Computed values

According to revTPSS, WNi2 (Immm) has a total magnetic moment per atom of 0.0 Bohr magnetons per atom.
According to r²SCAN, Sc2CoZn (Fm-3m, cubic) has a total magnetic moment per atom of 0.1 Bohr magnetons per atom.
According to optB86b-vdW, Bi3Te4 (P-3m1, trigonal) has a total magnetic moment per atom of 0.0 Bohr magnetons per atom.
At the r2SCANh level, CdCo7B16O32 (C2, monoclinic) (remark: the magnetic order is undecided) shows a total magnetic moment per atom of 0.1 Bohr magnetons per atom.
According to r²SCAN, calcium zinc oxysulfide (P63mc, hexagonal) has a total magnetic moment per atom of 0.0 Bohr magnetons per atom.
According to r²SCAN, HfTaN (P3m1) has a total magnetic moment per atom of 0.0 Bohr magnetons per atom.
At the r²SCAN level, Co3H (P63/mmc, hexagonal) shows a total magnetic moment per atom of 1.3 Bohr magnetons per atom.
At the r2SCAN+rVV10 level, AgCuInGaTe4 (I-4, tetragonal) shows a total magnetic moment per atom of 0.0 Bohr magnetons per atom.
At the HSEsol level, Ca3MoO6 (P21/c, monoclinic) shows a total magnetic moment per atom of 0.0 Bohr magnetons per atom.
At the r2SCAN+rVV10 level, Zn2BeO3 (Cmc21, orthorhombic) shows a total magnetic moment per atom of 0.0 Bohr magnetons per atom.
At the r²SCAN level, Y2CoGe6 (Cmmm, orthorhombic) shows a total magnetic moment per atom of 0.0 Bohr magnetons per atom.
According to r²SCAN, La3PtSn3 (C2/m) (remark: the magnetic order is undecided) has a total magnetic moment per atom of 0.1 Bohr magnetons per atom.
According to r²SCAN, Fe3Zn2 (P-1) has a total magnetic moment per atom of 1.6 Bohr magnetons per atom.
According to r2SCAN+rVV10, zinc-blende magnesium oxide has a total magnetic moment per atom of 0.0 Bohr magnetons per atom.
At the r2SCAN+rVV10 level, Na3Y(CO3)3 (Ama2, orthorhombic) shows a total magnetic moment per atom of 0.0 Bohr magnetons per atom.
At the r²SCAN level, BaAgTe2 (P4/nmm) shows a total magnetic moment per atom of 0.0 Bohr magnetons per atom.
At the r²SCAN level, Gd3Sn (Pm-3m, cubic) shows a total magnetic moment per atom of 6.0 Bohr magnetons per atom.
According to GGA-PBEsol, ordered Hg0.25Cd0.75Te (P-4m2, tetragonal) has a total magnetic moment per atom of 0.0 Bohr magnetons per atom.
At the HSE level, Na2CdSnS4 (Pmn21, orthorhombic) shows a total magnetic moment per atom of 0.0 Bohr magnetons per atom.
According to r²SCAN, Mo4N3 (Imm2, orthorhombic) has a total magnetic moment per atom of 0.0 Bohr magnetons per atom.
At the GGA-PBEsol level, Hf2AlC MAX phase (P63/mmc) shows a total magnetic moment per atom of 0.0 Bohr magnetons per atom.
At the r²SCAN level, CaTh31 (Pm-3m, cubic) shows a total magnetic moment per atom of 0.0 Bohr magnetons per atom.
At the r2SCAN+rVV10 level, calcium tetraboride (P4/mbm, tetragonal) shows a total magnetic moment per atom of 0.0 Bohr magnetons per atom.
At the HSE06+D3 level, AlSb15Br48 (Cm) shows a total magnetic moment per atom of 0.0 Bohr magnetons per atom.
According to r2SCAN+rVV10, 1T-TiSeS (P3m1) has a total magnetic moment per atom of 0.0 Bohr magnetons per atom.
At the HSE06+D3 level, (NH4)8Ti(TeBr6)3Br6 (Pm-3m, cubic) shows a total magnetic moment per atom of 0.0 Bohr magnetons per atom.
At the r²SCAN level, La3OsO7 (Cmcm) shows a total magnetic moment per atom of 0.0 Bohr magnetons per atom.
At the GGA-PBEsol level, TiZn2Ge (P4/mmm, tetragonal) shows a total magnetic moment per atom of 0.0 Bohr magnetons per atom.
At the r²SCAN level, RbUO3 (Pm-3m, cubic) shows a total magnetic moment per atom of 0.0 Bohr magnetons per atom.
At the r²SCAN level, FeGaSn (I4mm, tetragonal) shows a total magnetic moment per atom of 0.0 Bohr magnetons per atom.
At the r²SCAN level, UNiCuSi2 (I-4m2) shows a total magnetic moment per atom of 0.0 Bohr magnetons per atom.
According to r²SCAN, Al2RuO6 (P42/mnm, tetragonal) has a total magnetic moment per atom of 0.2 Bohr magnetons per atom.